RPBE//rev-vdW-DF2 gives the splitting of surface-bound H2O2 into 2 surface-bound OH fragments on the (110) face of molybdenum already carrying 4.5 N(CH3)2 per square nanometer (lateral cell area: 1.12 nm²) (remark: the layer rearranges into a higher form than its reference, and a lower one may exist; any barrier to entering the layer is left out; only an estimate, as no saddle converged) a TS energy vs. gas-phase reactant of 0.36 eV.
optB88-vdW//rev-vdW-DF2 predicts that H2O* decomposition to OH* and H* on the (0001) face of ruthenium carrying 2.5 acetylacetonate groups per square nanometer (1.59 nm² cell, acac: acetylacetonate) (remark: the same calculation in rev-vdW-DF2 missed its lab check on clean surfaces' barriers; any barrier to entering the layer is left out) has a TS energy vs. gas-phase reactant of 0.05 eV.